First-principles data

With optB88-vdW//rev-vdW-DF2, we obtain for the reaction chain-C6* → CCCCC* + C* on Al/Co-terminated CoAl(110) (chain-C6: a chain of bare carbon atoms) (remark: not checked against measurements) a reaction energy (each species adsorbed separately) of -0.01 eV. Calculations on N on O's site next to Y on Hf's site in monoclinic HfO2 in P21/c (charge -1, spin 1/2, on the O site with 4 Hf at a mean 2.20 Å, about C1 symmetry, nucleus: O with 3 Hf at 2.04 to 2.15 Å, 2.79 Å from the atom with the most spin) with HSE06 (remark: this charge is never the stable one) yield a net p spin on the atom (in its PAW sphere) of 0.028 electrons. With r2SCAN, we obtain for an O atom (bonded to 2 In and 1 Ga; 3.38 Å from the defect) at interstitial H (charge -1; as H on metal; nearest metals In at 1.8 Å, In at 2.2 Å, Ga at 3.0 Å, Zn at 3.6 Å and In at 3.7 Å) in amorphous In-Ga-Zn oxide (In:Ga:Zn = 3:2:1) (remark: not checked against measurements; a learned potential made the glass; usually not the lowest form at this charge; includes a lasting rearrangement of the glass; without the cell's charged background, about 0.2 eV higher per unit of positive charge; with the core hole its sign may differ) an initial-state O 1s binding-energy shift (relative to its element's mean in the defect-free film) of 0.04 eV and an initial-state O 1s binding-energy shift (relative to the same atom without the defect) of -0.04 eV. Calculations on As diffusion along the Σ11 (113)[1-10] symmetric tilt grain boundary in fcc Rh with r2SCAN (remark: this method missed its lab check) yield an activation energy including any defect formation (along [1-10]) of 2.41 eV, an activation energy including any defect formation (along [33-2]) of 2.70 eV, an activation energy in the easiest direction minus the bulk's of -0.32 eV and an activation energy in the easiest direction minus the bulk's, plus the segregation energy of -0.81 eV.